{"compound": "gaseous Mn(SiH3)(CO)4", "system": "name: tetracarbonyl(silyl)manganese", "method": "binary-encounter-Bethe (BEB) theory on Hartree-Fock orbitals with an ωB97M-V threshold", "remark": "not checked against measurements", "electron-impact ionisation rate coefficient for Maxwellian electrons at kT = 2 eV [m³/s]": 4.1e-16, "electron-impact ionisation rate coefficient for Maxwellian electrons at kT = 3 eV [m³/s]": 2.9e-15, "electron-impact ionisation rate coefficient for Maxwellian electrons at kT = 5 eV [m³/s]": 1.8e-14, "electron-impact ionisation rate coefficient for Maxwellian electrons at kT = 10 eV [m³/s]": 1e-13}
{"compound": "gaseous InI3", "system": "name: indium triiodide", "method": "binary-encounter-Bethe (BEB) theory on Hartree-Fock orbitals with an ωB97M-V threshold", "remark": "not checked against measurements", "electron-impact ionisation rate coefficient for Maxwellian electrons at kT = 2 eV [m³/s]": 9.7e-16}
{"compound": "gaseous BMe3(NHMe2)", "system": "name: (dimethylamine)trimethylboron", "method": "binary-encounter-Bethe (BEB) theory on G0W0 levels//ωB97X-D3(BJ)", "remark": "not checked against measurements", "electron-impact ionisation rate coefficient for Maxwellian electrons at kT = 2 eV [m³/s]": 4.7e-16, "electron-impact ionisation rate coefficient for Maxwellian electrons at kT = 3 eV [m³/s]": 4e-15, "electron-impact ionisation rate coefficient for Maxwellian electrons at kT = 5 eV [m³/s]": 2.8e-14, "electron-impact ionisation rate coefficient for Maxwellian electrons at kT = 10 eV [m³/s]": 1.5e-13}
{"compound": "gaseous GeMe(OMe)2", "system": "name: dimethoxo(methyl)germanium", "method": "binary-encounter-Bethe (BEB) theory on G0W0 levels//ωB97X-D3(BJ)", "remark": "not checked against measurements", "electron-impact ionisation rate coefficient for Maxwellian electrons at kT = 2 eV [m³/s]": 4.4e-16, "electron-impact ionisation rate coefficient for Maxwellian electrons at kT = 3 eV [m³/s]": 3.3e-15, "electron-impact ionisation rate coefficient for Maxwellian electrons at kT = 5 eV [m³/s]": 2.1e-14, "electron-impact ionisation rate coefficient for Maxwellian electrons at kT = 10 eV [m³/s]": 1.1e-13}
{"compound": "gaseous Ti(tBu)(OMe)3", "system": "name: (tert-butyl)trimethoxotitanium", "method": "binary-encounter-Bethe (BEB) theory on G0W0 levels//ωB97X-D3(BJ)", "remark": "not checked against measurements", "electron-impact ionisation rate coefficient for Maxwellian electrons at kT = 2 eV [m³/s]": 8.1e-16, "electron-impact ionisation rate coefficient for Maxwellian electrons at kT = 3 eV [m³/s]": 6.3e-15, "electron-impact ionisation rate coefficient for Maxwellian electrons at kT = 5 eV [m³/s]": 4e-14, "electron-impact ionisation rate coefficient for Maxwellian electrons at kT = 10 eV [m³/s]": 2.1e-13}
{"compound": "gaseous GeF2Br", "system": "name: bromodifluorogermyl radical", "method": "binary-encounter-Bethe (BEB) theory on G0W0 levels//ωB97X-D3(BJ)", "remark": "not checked against measurements", "electron-impact ionisation rate coefficient for Maxwellian electrons at kT = 2 eV [m³/s]": 1.4e-16, "electron-impact ionisation rate coefficient for Maxwellian electrons at kT = 3 eV [m³/s]": 1.4e-15, "electron-impact ionisation rate coefficient for Maxwellian electrons at kT = 5 eV [m³/s]": 1e-14, "electron-impact ionisation rate coefficient for Maxwellian electrons at kT = 10 eV [m³/s]": 5.7e-14}
{"compound": "gaseous Ta(NH2)5", "system": "name: pentaamidotantalum", "method": "binary-encounter-Bethe (BEB) theory on G0W0 levels//ωB97X-D3(BJ)", "remark": "not checked against measurements", "electron-impact ionisation rate coefficient for Maxwellian electrons at kT = 2 eV [m³/s]": 9.1e-16, "electron-impact ionisation rate coefficient for Maxwellian electrons at kT = 3 eV [m³/s]": 6.1e-15, "electron-impact ionisation rate coefficient for Maxwellian electrons at kT = 5 eV [m³/s]": 3.4e-14, "electron-impact ionisation rate coefficient for Maxwellian electrons at kT = 10 eV [m³/s]": 1.6e-13}
{"compound": "gaseous HfCl2(OtBu)", "system": "name: (tert-butoxo)dichlorohafnium", "method": "binary-encounter-Bethe (BEB) theory on G0W0 levels//ωB97X-D3(BJ)", "remark": "not checked against measurements", "electron-impact ionisation rate coefficient for Maxwellian electrons at kT = 2 eV [m³/s]": 8e-16, "electron-impact ionisation rate coefficient for Maxwellian electrons at kT = 3 eV [m³/s]": 5.6e-15, "electron-impact ionisation rate coefficient for Maxwellian electrons at kT = 5 eV [m³/s]": 3.4e-14, "electron-impact ionisation rate coefficient for Maxwellian electrons at kT = 10 eV [m³/s]": 1.7e-13}
{"compound": "gaseous AlHCl", "system": "name: chlorohydridoaluminium", "method": "binary-encounter-Bethe (BEB) theory on G0W0 levels//ωB97X-D3(BJ)", "remark": "not checked against measurements", "electron-impact ionisation rate coefficient for Maxwellian electrons at kT = 2 eV [m³/s]": 3.5e-16, "electron-impact ionisation rate coefficient for Maxwellian electrons at kT = 3 eV [m³/s]": 2.4e-15, "electron-impact ionisation rate coefficient for Maxwellian electrons at kT = 5 eV [m³/s]": 1.4e-14, "electron-impact ionisation rate coefficient for Maxwellian electrons at kT = 10 eV [m³/s]": 6.3e-14}
{"compound": "gaseous NiF(dmap)", "system": "name: (1-dimethylamino-2-propoxo)fluoronickel", "method": "binary-encounter-Bethe (BEB) theory on Hartree-Fock orbitals with an ωB97M-V threshold", "remark": "not checked against measurements; its ionization threshold is unsure", "electron-impact ionisation rate coefficient for Maxwellian electrons at kT = 2 eV [m³/s]": 2.1e-16, "electron-impact ionisation rate coefficient for Maxwellian electrons at kT = 3 eV [m³/s]": 2e-15}
{"compound": "gaseous V(NtBu)I3", "system": "name: (tert-butylimido)triiodovanadium", "method": "binary-encounter-Bethe (BEB) theory on Hartree-Fock orbitals with an ωB97M-V threshold", "remark": "not checked against measurements; its ionization threshold is unsure", "electron-impact ionisation rate coefficient for Maxwellian electrons at kT = 2 eV [m³/s]": 1.2e-15, "electron-impact ionisation rate coefficient for Maxwellian electrons at kT = 3 eV [m³/s]": 8.7e-15, "electron-impact ionisation rate coefficient for Maxwellian electrons at kT = 5 eV [m³/s]": 5e-14, "electron-impact ionisation rate coefficient for Maxwellian electrons at kT = 10 eV [m³/s]": 2.3e-13}
{"compound": "gaseous ZnEt2(AsH3)", "system": "name: (arsine)diethylzinc", "method": "binary-encounter-Bethe (BEB) theory on G0W0 levels//ωB97X-D3(BJ)", "remark": "not checked against measurements", "electron-impact ionisation rate coefficient for Maxwellian electrons at kT = 2 eV [m³/s]": 6.8e-16, "electron-impact ionisation rate coefficient for Maxwellian electrons at kT = 3 eV [m³/s]": 5e-15, "electron-impact ionisation rate coefficient for Maxwellian electrons at kT = 5 eV [m³/s]": 3.1e-14, "electron-impact ionisation rate coefficient for Maxwellian electrons at kT = 10 eV [m³/s]": 1.5e-13}